[PBEsol] Ba2ZrRuO6 in P4/mmm: total magnetic moment per atom = 0.18 Bohr magnetons per atom
[PBEsol] ordered Sn0.375Ge0.375Si0.25 in P3m1, -0.5% (11-20) biaxial strain: average DOS within approximately ±0.2 eV of the Fermi level = 0.078 states/eV per atom, energy difference ΔE with respect to the unstrained lattice = 0.576 meV atom⁻¹, average in-plane stress (tensile positive) = -0.622 GPa